formula & case & functional & remark & E$_{rem}$, lowest value among the sites found, any ligands sourced from the surface [eV] \\
\hline
initially bare a-HfO$_{2}$ with 10.0 HCl adsorbed per nm² & removal of one surface atom as H2O(g), lateral cell area of 1.20 nm² & RPBE//r²SCAN+rVV10 & not checked against measurements; a rebuilt layer, which a real surface needn't reach; an upper bound; one patch of a glass that a learned potential made & 0.42 \\
H-passivated 4H-SiC(000-1), one H on each outermost C, after 6.1 HCl per nm² have been taken up & removal of one surface atom as CCl4(g), lateral cell area of 0.98 nm² & RPBE//r²SCAN+rVV10 & not checked against measurements; a rebuilt layer, which a real surface needn't reach; an upper bound; on the hexagonally stacked one of this polytype's two terraces & 8.25 \\
initially bare tetragonal SrTiO3(001), SrO-ended, after adsorbing 9.9 HF per nm² & removal of one surface atom as H2O(g), 1.21 nm² cell & r²SCAN+rVV10 & not checked against measurements; a rebuilt layer, which a real surface needn't reach; an upper bound & 1.00 \\
Rh(111) slab, initially bare, with O surface coverage of 12.1 atoms per square nanometre & removal of one surface atom as RhO2(g), lateral cell area of 0.75 nm² & rev-vdW-DF2//r²SCAN+rVV10 & not checked against measurements; a rebuilt layer, which a real surface needn't reach; an upper bound; r2SCAN+rVV10's magnetism here may be an artefact & 5.53 \\
β-Si3N4(0001) with 6.0 OH and 6.0 NH per nm², after adsorbing 4.0 HF per nm² & removal of one surface atom as NH3(g), 1.50 nm² cell & HSE06//r²SCAN+rVV10 & not checked against measurements; a rebuilt layer, which a real surface needn't reach; an upper bound; the starting surface has a lower form & 0.33 \\
Si(111)-H surface (one H on each top Si atom) at an adsorbed HCl coverage of 1.7 per nm² & removal of one surface atom as SiCl2(g), lateral cell area of 1.15 nm² & HSE06//r²SCAN+rVV10 & not checked against measurements; a rebuilt layer, which a real surface needn't reach; an upper bound & 1.56 \\
hydroxylated monoclinic ZrO2(001), with 7.5 bridging OH per nm², after adsorbing 0.9 HCl per nm² & removal of one surface atom as H2O(g), 1.07 nm² cell & HSE06//r²SCAN+rVV10 & not checked against measurements; an upper bound & 1.50 \\
diamond(100)-(2×1), with one H on each dimer atom, after replacing 7.9 H per nm² by Cl & removal of one surface atom as CCl2(g), 1.01 nm² cell & RPBE//r²SCAN+rVV10 & not checked against measurements; an upper bound & 7.79 \\
initially unpassivated In$_{0.5}$Ga$_{0.5}$As(110) with chlorine adsorbed to an areal density of 11.0 atoms/nm² & removal of one surface atom as AsCl3(g), lateral cell area of 1.46 nm² & HSE06//r²SCAN+rVV10 & not checked against measurements; a rebuilt layer, which a real surface needn't reach; an upper bound; the alloy is an ordered stand-in & 1.54 \\
Al(100) slab, initially bare, with I surface coverage of 6.3 atoms per square nanometre & removal of one surface atom as AlI(g), lateral cell area of 1.27 nm² & RPBE//r²SCAN+rVV10 & not checked against measurements; a rebuilt layer, which a real surface needn't reach; an upper bound & 1.47 \\
initially bare GaAs(110), after adsorbing 13.3 Cl per nm² & removal of one surface atom as AsCl3(g), 1.35 nm² cell & RPBE//r²SCAN+rVV10 & not checked against measurements; a rebuilt layer, which a real surface needn't reach; an upper bound & 1.05 \\
hydroxylated MgO(111) (13.1 bridging OH/nm²) after OH → F exchange at 13.1 sites per nm² & removal of one surface atom as MgF2(g), lateral cell area of 0.92 nm² & HSE06//r²SCAN+rVV10 & not checked against measurements; an upper bound & 6.22 \\
initially unpassivated ZrN(100) with hydrogen adsorbed to an areal density of 9.5 atoms/nm² & removal of one surface atom as Zr(g), lateral cell area of 0.84 nm² & r²SCAN+rVV10 & not checked against measurements; an upper bound & 10.47 \\
Ge(100) 2×1 with both atoms of every dimer bearing one H, and F in place of 4.7 H per nm² & removal of one surface atom as GeF2(g), lateral cell area of 1.28 nm² & r²SCAN+rVV10 & not checked against measurements; an upper bound & 3.12 \\
Ta(110) slab, initially bare, with O surface coverage of 4.3 atoms per square nanometre & removal of one surface atom as Ta(g), lateral cell area of 0.92 nm² & r²SCAN+rVV10 & not checked against measurements; an upper bound & 9.21 \\
Si$_{0.5}$Ge$_{0.5}$(100) with the buckled-dimer p(2×2) reconstruction, originally bare, with an adsorbed Cl density of 6.5 atoms nm⁻² & removal of one surface atom as GeCl4(g), lateral cell area of 1.23 nm² & HSE06//r²SCAN+rVV10 & not checked against measurements; an upper bound; one random arrangement of the alloy & 6.33 \\